Calculated properties

Crystal & Space group & Method & Computed band gap [eV] \\
\hline
Cu$_2$Pt$_3$Fe$_3$ & Immm & r2SCAN meta-GGA & 0.00 \\
TiAgCsF$_6$ & P312 & HSE06 hybrid DFT & 4.69 \\